Simulation summary

[r2SCAN+rVV10] polar Pca2₁ Hf0.5Zr0.5O2 containing Ba on 6.25% of cation sites together with compensating O-site vacancies on 3.12% of O sites, in-plane cell vectors of the polar phase's (111) plane scaled by +2% biaxial strain, own orientation of lowest energy, one special quasi-random Hf15Zr15Ba2O62 cell (remark: the best-oriented polar phase is strongly distorted): effective coordination number (ECN) of Ba = 7.4, mean interatomic distance from Ba to its bonded neighbors = 2.645 angstrom, effective coordination number (ECN) of Hf = 6.5, mean interatomic distance from Hf to its bonded neighbors = 2.128 angstrom, effective coordination number (ECN) of Zr = 6.4, mean interatomic distance from Zr to its bonded neighbors = 2.146 angstrom